DFT results

| Crystal | Symmetry | System | Theory | Remark | Result |
|---|---|---|---|---|---|
| Co(acac)2 adsorbed on Si-terminated CoSi2(111) precovered with 4.7 I per nm² | - | 1.49 nm² cell, acac: acetylacetonate | rev-vdW-DF2 | - | net Bader charge on the adsorbate -0.02 e; work function change on adsorption -0.16 eV; highest harmonic wavenumber of the adsorbate 3113 cm-1 |
| gas-phase dissociative ionization e⁻ + SiCl2(SMe) → SiCl2 + SMe⁺ (rearranged) + 2 e⁻ | - | - | r²SCAN-D4//ωB97X-D3(BJ) | not checked against measurements | thermochemical threshold energy at 0 K 10.13 eV |
| polar orthorhombic (Pca21) HfO2 with Eu on 18.8% of the cation sites and compensating vacancies on 4.69% of the O sites | - | stress-free, one quasi-random Hf26Eu6O61 cell | r²SCAN+rVV10 | not checked against measurements; the polar phase is strongly distorted; a more distorted form of the stress-free polar phase is lower | mean optical permittivity 4.58 |
| amorphous indium-zinc oxide (2:1 In:Zn) | - | O atom (of those within 4 Å) whose 1s level changes most at an O vacancy (charge +2) | DFT (r2SCAN) | such values missed their lab check; a learned potential made the glass; some sites aren't minima in HSE06; some sites include a lasting rearrangement of the glass | size of the quadrupole coupling C_Q of ¹⁷O (mean over 35 sites) 3.15 MHz; size of the quadrupole coupling C_Q of ¹⁷O (lowest of 35 sites) 1.38 MHz; size of the quadrupole coupling C_Q of ¹⁷O (highest of 35 sites) 5.98 MHz; scatter (1σ) of the size of the quadrupole coupling C_Q of ¹⁷O (over 35 sites) 1.29 MHz; size of the quadrupole coupling C_Q of ¹⁷O (mean over the 4 sites where it's bonded to 2 In and 1 Zn) 5.20 MHz; size of the quadrupole coupling C_Q of ¹⁷O (mean over the 3 sites where it's bonded to 2 In and 2 Zn) 2.12 MHz |
| gold (111) surface, bare before adsorption, with 4.6 × 10¹⁴ Cl atoms/cm² adsorbed | - | 0.87 nm² supercell | r²SCAN+rVV10 | from a provisional projection | mean ICOHP of the intact back bonds to Au before the modification (surface Au bonded to 1 Cl of the added atoms) -0.68 eV; mean ICOHP of the intact back bonds to Au after the modification (surface Au bonded to 1 Cl of the added atoms) -0.67 eV |
| amorphous In-Ga oxide (In:Ga = 3:1) | - | O atom (bonded to 2 In and 2 Ga at 1.88 to 2.29 Å), defect-free, quenched sample 6 | LAK on r²SCAN geometries | such values missed their lab check; a learned potential made the glass; the sign means little, as η is near 1 | quadrupole coupling C_Q of ¹⁷O -2.62 MHz |
| zinc-blende GaAs | F-43m | substitutional Ir impurity at the Ga site, spin state with total moment 1 μB for defect charge +1 and 2 μB for defect charge 0 | DD-r²SCAN + one-dimensional multiphonon theory with HSE06 coupling | the spin is unsure; from an extrapolated curve; other routes probably dominate; such values missed their lab check badly, and real capture can be far faster | direct multiphonon capture cross-section at 300 K (hole capture at charge 0) 1e-18 cm² |
| dissociation of adsorbed HCHO into adsorbed HCO and H on Mo(110) at an EtCp precoverage of 2.3 nm⁻² | - | supercell area of 1.75 nm² | harmonic transition-state theory on r²SCAN+rVV10//rev-vdW-DF2 | the same calculation in rev-vdW-DF2 missed its lab check on clean surfaces' barriers; any barrier to entering the layer is left out | log10 of the reaction probability per collision from the gas (300 °C, if the layer doesn't block it) 0.0 |
| reaction Rh(MeCp)* + O* → Rh(cyclo[C(CH2)CHCHCHCH])* + OH* on Rh(111) | - | - | harmonic transition-state theory on rev-vdW-DF2 | this method missed its lab check on barriers; an adsorbate's ring lies on the surface, and has nearly left its metal; the barrier may be too low, as DFT didn't follow the whole path | log10 of the backward rate constant in s⁻¹ (300 °C, per site at unit coverages) 4.8 |
| Cl:Si0.5Ge0.5(100)-(2×1) with both atoms of every dimer singly Cl-terminated | - | O atom (in OH; bonded to H, and to 2 Si of the surface) of reacted H2O2 (split into 2 × OH (on Si)), adsorbate coverage of 0.82 per nm² | r²SCAN+rVV10 | one random arrangement of the alloy; other products may be lower | bond length O-H 0.98 Å; shortest bond length O-Si (to the surface) 1.70 Å; longest bond length O-Si (to the surface) 2.06 Å; height above the adsorbate-free surface's top heavy atom -2.3 Å |
| zinc-blende ZnTe | - | Te vacancy, spin state with total moment 1 μB for defect charge +1 and 0 μB for defect charge 0 | hybrid DFT (HSE06) | one charge is never the lowest (negative U); such values missed their lab check | relaxation energy (charge 0, from the geometry of charge +1) 1.30 eV |
| gas-phase conversion of SiI2(OCH3)2 to SiI3OCH3 via protonolysis by HI with release of CH3OH | - | - | PBE0-D3(BJ)//ωB97X-D3(BJ) | the same calculation in ωB97M-V missed its lab check on activation energies | activation enthalpy at 298 K (from separated reactants, singlet path) 73.2 kJ/mol |
| the reaction SiH2I2* → SiH2I* + I* on Si-terminated NiSi2(111) precovered with 15.6 Si per nm² | - | 1.15 nm² cell | RPBE//rev-vdW-DF2 | the reactant is unbound in this method, so this means little | activation barrier from the adsorbed reactant 0.57 eV |
| the gas-phase ion-pair formation e⁻ + ZrCl(NMe2) → ZrCl⁻ + NMe2⁺ (rearranged) + e⁻ | - | - | r²SCAN-D4//ωB97X-D3(BJ) | not checked against measurements; a ground state's spin is unsure | thermochemical threshold energy at 0 K 8.92 eV |
| amorphous Ga-Zn oxide (Ga:Zn = 1:5) | - | Zn atom (bonded to 4 O and 1 H; to 4 O without the defect; 1.77 Å from the defect) at an O vacancy holding one H (charge -1; as H on metal; the missing O was bonded to 1 Ga and 3 Zn; nearest metals Ga at 1.7 Å, Zn at 1.8 Å, Zn at 2.3 Å, Zn at 2.6 Å and Zn at 3.1 Å) | DFT (r2SCAN) | not checked against measurements; a learned potential made the glass; it may ionize in a larger cell; metals trap two of the electrons, and in HSE06 such forms are almost never as stable as charge +1; without the cell's charged background, about 0.2 eV higher per unit of positive charge; with the core hole its sign may differ | initial-state Zn 1s binding-energy shift (relative to its element's mean in the defect-free film) 0.10 eV; initial-state Zn 1s binding-energy shift (relative to the same atom without the defect) 0.33 eV |
| Ti5Si3 | P6_3/mcm | substitutional Cr impurity at the Ti site, lowest of the nonequivalent sites, elemental-reference or zero-vacancy-energy bounds for the rich limits, equilibrium with other compounds disregarded | RPBE on r²SCAN geometries | not checked against measurements | solution energy (Ti-rich, Cr from bulk Cr) 0.48 eV; solution energy (Si-rich, Cr from bulk Cr) -0.72 eV |
| rhombohedral LaAlO3 | - | substitutional Cu impurity at the Al site, spin state with total moment 0 μB for defect charge +2 and 1 μB for defect charge +1 | DD-r²SCAN + one-dimensional multiphonon theory with HSE06 coupling | the spin is unsure; a lower electronic state was found; such values missed their lab check badly, and real capture can be far faster | direct multiphonon capture cross-section at 300 K (hole capture at charge +1) 4.7e-18 cm² |
| aqueous cleavage of the Si-C bond of Si(OH)F2-CH2SiH3 (a cluster model of SiC or SiCO) by water (helped by ethylenediamine) | - | with 3 extra explicit water molecules and 1 M etchant, via an associative route | PBE0-D3(BJ)/SMD//B3LYP-D4 | this method missed its lab check; the change with temperature is unreliable | log10 of the Eyring rate per bond in s⁻¹ (80 °C, 1 mol/L of etchant) -6.8 |
| free-standing wurtzite (P6_3mc) AlN(10-10) slab with 6 cation layers | - | 3×2 cell, bare, 1 Y_Al per 92 Å² cell, dopants in the outermost cation layer | r²SCAN+rVV10 | this method missed its lab check | segregation energy from the film's middle (negative if favorable) -2.350 eV per Y |
| bare hexagonal La2O3(0001) | - | O atom (bonded to Mo, and to La of the surface; one of 2 alike) of intact adsorbed MoO2Cl2, coverage 0.83 per nm² | r²SCAN on r²SCAN+rVV10 geometries | a little less sure, as it converged slowly | Bader charge of O (with the core hole, counting its charge) -0.60 e; adsorbate's gain of Bader electrons with the core hole (which overstates the charge transfer) 0.28 |
| amorphous indium-zinc oxide (5:1 In:Zn) | - | In atom (bonded to 5 O at 2.06 to 2.29 Å), pristine structure from quench run 5 | r²SCAN with semicore states | such values missed their lab check, which had only other elements; a learned potential made the glass | quadrupole coupling C_Q of ¹¹⁵In 249 MHz |
| β-Si3N4(0001) with surface densities of 6.0 nm⁻² for NH2 and 6.0 nm⁻² for NH | - | band of the symmetric N-H stretch of hydrogen-bonded NH2 bonded to Hf and Si (one mode per cell) at the reacting site after the step N-H* + HfI4 → N-HfI3* + HI, 1.5 nm² surface cell | rev-vdW-DF2 | not checked against measurements; the product may have lower forms | infrared intensity (per cell, field normal to the surface) 0.1 km/mol |
| amorphous InGaZnO_x (In/Ga/Zn molar ratio 5/1/6) | - | Zn atom (bonded to 4 O; 3.89 Å from the defect) at an O vacancy (charge +2; the missing O was bonded to 4 Zn; nearest metals Zn at 2.5 Å, Zn at 2.6 Å, Zn at 2.6 Å, Zn at 2.9 Å and Zn at 3.0 Å) | HSE06 on r²SCAN geometries | such values missed their lab check; a learned potential made the glass | quadrupole coupling C_Q of ⁶⁷Zn 25.0 MHz |
| HfZrO4 | Pc | Pt on Hf's site, polar orthorhombic phase, Hf and Zr in alternate (001) planes, charge +1, spin 1/2, about C1 symmetry, nucleus: Zr with 7 O at 2.01 to 2.38 Å, 2.38 Å from the atom with the most spin | r²SCAN on HSE06 geometries | not checked against measurements | quadrupole coupling eQVzz/h of ⁹¹Zr -44.4 MHz |